[rev-vdW-DF2] cyclo[C(CHCH₃)CHCHCHCH] adsorbate on the Ni-terminated δ-Ni₂Si(100) facet (axes b < a < c): minimum adsorbate–surface C–Ni distance = 2.03 Å, longest carbon-carbon bond length in the adsorbate = 1.51 Å
[a collision-limit estimate on ωB97M(2)//PBE0-D3(BJ)] the gas-phase reaction HfH(NMe2)3 → HfH(NMe2)2 + NMe2 (remark: not checked against measurements): upper limit of log10 k∞ (k∞ in s⁻¹) at 200 °C = -26.4, upper limit of log10 k∞ (k∞ in s⁻¹) at 300 °C = -18.3, upper limit of log10 k∞ (k∞ in s⁻¹) at 400 °C = -12.6
[r2SCAN+rVV10] porous organosilicate glass (SiCOH) with a CH3:Si ratio of 2:3 (Si₂₇C₁₈O₄₅H₅₄ model), reaction Si-O + HBr → Si-Br + H-O of one molecule with one Si-O bond, at one 1.61 Å bond picked as typical, with the attacked Si bonded to 4 O, and the leaving O to 2 Si at an angle of 143° to the bond (remark: the glass is a bond-switching model; the highest of 2 saddles): change in zero-point energy from the isolated gas molecule and empty glass to the transition state = 0.12 eV
[PBEsol ΔSCF on r2SCAN+rVV10 geometries] hydroxylated monoclinic ZrO₂(1̄11) surface (4.5 bridging OH/nm²), N atom (in C6H4N3; bonded to N and C, and to Zr of the surface) of reacted benzotriazole (split into C6H4N3 (on Zr) and H (on O)), coverage 0.75 per nm² (remark: not checked against measurements; other products may be lower): core-level N 1s binding-energy shift (relative to N bonded to N and C in gaseous benzotriazole) = -1.03 eV
[HSE06 on r2SCAN geometries] amorphous form of In₂O₃, H atom (of a hydroxyl; nearest O at 0.995 and 1.71 Å; its O has In at 2.17 Å (which has 6 O), In at 2.35 Å (6 O)) at interstitial H (charge +1; as a hydroxyl; nearest metals In at 2.4 Å, In at 2.4 Å, In at 2.8 Å, In at 2.9 Å and In at 3.3 Å) (remark: such values missed their lab check, which had only other elements; a learned potential made the glass): ²H quadrupole coupling constant C_Q = 0.206 MHz, electric field gradient asymmetry parameter = 0.09
[r2SCAN+rVV10 with HSE06 band edges] wurtzite CdSe, Oᵢ, in the growth that favours it most, with chemical potentials relative to the elements of -1.47 eV for O (remark: a lower state may be missing; not checked against measurements): energy of formation for net charge +1 with the electron chemical potential at the VBM = 1.36 eV, energy of formation for net charge 0 with the electron chemical potential at the VBM = 1.58 eV, energy of formation for net charge -1 with the electron chemical potential at the VBM = 3.64 eV, energy of formation for net charge -2 with the electron chemical potential at the VBM = 4.84 eV, formation energy ΔE_f with the Fermi level at the center of the bandgap = 1.58 eV
[optB88-vdW//rev-vdW-DF2] the reaction SiF2CH3* → CH3* + SiF2* on Si-terminated IrSi(011) (axes b < a < c) (remark: not checked against measurements): reaction energy for separately adsorbed reactants and products = -0.51 eV
[CCSD(T)//ωB97X-D3(BJ)] gaseous GeMe3Br, name: bromotrimethylgermane (remark: not checked against measurements; the ion is at best metastable): vertical photodetachment energy of the anion (loosely associated fragments) = 3.52 eV